We ran PBEsol on r2SCAN geometries on W solute in trigonal Ta₂N (tantalum nitride) (P3̄1m, #162) (chemical potentials bounded by the elemental phases or spontaneous vacancy formation, competing compounds not considered) (remark: the same calculation in r2SCAN missed its lab check) and found that its equilibrium E_a for Ta-vacancy-assisted diffusion from the ground-state site, Ta-rich is 6.38 eV and its equilibrium E_a for Ta-vacancy-assisted diffusion from the ground-state site, N-rich is 4.80 eV.